DFT (PBEsol) run on Cu4ZnAl [C2/m], (010) surface, 7.0 Å film finished: surface formation energy = 1.75 J/m2
hybrid DFT (HSE06) run on Hf3MoRu2 [P4/mmm], (110) surface, 9.1 Å film (remark: doubtful: it includes the strain energy of another functional's geometry) finished: surface formation energy = 2.59 J/m2
DFT (PBEsol) run on AgCu7(100) [I4/mmm], 3.7-Å-thick slab finished: surface formation energy = 1.65 J/m2
DFT (LDA) run on Ta3Cr [P4/mmm], (110) surface, 6.7 Å film (remark: doubtful: it includes the strain energy of another functional's geometry) finished: surface formation energy = 3.12 J/m2
hybrid DFT (HSE06) run on Sr2Bi3(001) [Pnna], 6.6-Å-thick slab (remark: doubtful: it includes the strain energy of another functional's geometry) finished: surface formation energy = 0.65 J/m2
DFT (PBEsol) run on InCrO3 [Pnma], (100) surface, 8.0 Å film (remark: not the ground state) finished: surface formation energy = 1.50 J/m2
hybrid DFT (HSE06) run on RbAgO2 [C2/c], (100) surface, 13.1 Å film finished: surface formation energy = 0.41 J/m2
hybrid DFT (HSE06) run on Li2CaGe [Fm-3m], (110) surface, 6.9 Å film (remark: doubtful: it includes the strain energy of another functional's geometry) finished: surface formation energy = 0.84 J/m2